{"formula": "Zn3Al", "sg": "I4/mmm", "case": "In substituting for Al, 1 in 8", "xc": "AM05", "remark": "doubtful: it includes the strain energy of another functional's geometry", "substitution energy [eV]": 0.38}
{"formula": "intermetallic Ca2Pt3CuGa4", "sg": "P-4m2", "case": "La-for-Ca substitution, substitution level 1/8", "xc": "PBEsol", "substitution energy [eV]": -0.57}
{"formula": "calcium platinum boride CaPt3B", "sg": "P-6m2", "case": "N-for-B substitution, substitution level 1/6", "xc": "r²SCAN", "substitution energy [eV]": 4.64}
{"formula": "zirconium niobium nitride ZrNb3N4", "sg": "P-6m2", "case": "P-for-N substitution (next to 6 Nb), substitution level 1/16", "xc": "HSE06", "substitution energy [eV]": 3.33}
{"formula": "Al4Zr2C5", "sg": "R-3m", "case": "As substituting for Al (site 2 of 2), 1 in 12", "xc": "PET-OMat-S (machine-learned potential)", "substitution energy [eV]": 2.30}
{"formula": "face-centered cubic Pd", "case": "Ge at a substitutional site, substitution level 1/27", "xc": "PBEsol", "substitution energy [eV]": -1.81}
{"formula": "GeSb4S7", "sg": "P21/m", "case": "Cl-for-S substitution (site 6 of 7), substitution level 1/28", "xc": "HSE06", "remark": "doubtful: it includes the strain energy of another functional's geometry", "substitution energy [eV]": 0.33}
{"formula": "InGa3P4", "sg": "Amm2", "case": "N substituting for P (next to 4 Ga), 1 in 16", "xc": "r²SCAN", "substitution energy [eV]": 1.80}
{"formula": "iron aluminum germanide Fe4Al3Ge", "sg": "P4/mmm", "case": "Pb-for-Al substitution (site 2 of 2), substitution level 1/12", "xc": "r²SCAN", "remark": "doubtful: it relaxed to a cell whose proportions differ from the given one's by over 8%", "substitution energy [eV]": 1.95}
{"formula": "bismuth gallium oxide BiGaO3", "sg": "R-3", "case": "N-for-O substitution, substitution level 1/24", "xc": "vdW-DF2", "remark": "doubtful: it relaxed to a cell whose proportions differ from the given one's by over 8%", "substitution energy [eV]": 4.79}
{"formula": "calcium iridium indium nitride Ca2IrInN", "sg": "P4/mmm", "case": "Mn-for-Ir substitution, substitution level 1/6", "xc": "MACE-MPA-0 (machine-learned potential)", "substitution energy [eV]": -0.08}
{"formula": "In2Al4N3P3", "sg": "P1", "case": "Cd-for-In substitution (site 1 of 2), substitution level 1/4", "xc": "PET-OMAD-S (machine-learned potential)", "substitution energy [eV]": -0.02}
{"formula": "intermetallic PtAg5", "sg": "P-6m2", "case": "Cu-for-Ag substitution (site 2 of 3), substitution level 1/20", "xc": "r2SCAN+SOC", "remark": "doubtful: it includes the strain energy of another functional's geometry", "substitution energy [eV]": 0.35}
{"formula": "yttrium zirconium nitride Y3Zr2N4", "sg": "P-3m1", "case": "Sn-for-Zr substitution, substitution level 1/8", "xc": "MS-PBEl", "remark": "doubtful: it includes the strain energy of another functional's geometry", "substitution energy [eV]": 5.83}
{"formula": "Ag3PS4", "sg": "Pmn21", "case": "Zr-for-Ag substitution (site 1 of 2), substitution level 1/12", "xc": "r2SCAN+rVV10", "remark": "doubtful: it includes the strain energy of another functional's geometry", "substitution energy [eV]": -1.09}
{"formula": "LiIrPb2O6", "sg": "R3", "case": "Ga substituting for Pb (site 2 of 2), 1 in 8", "xc": "vdW-DF-C09", "remark": "doubtful: it includes the strain energy of another functional's geometry", "substitution energy [eV]": -0.46}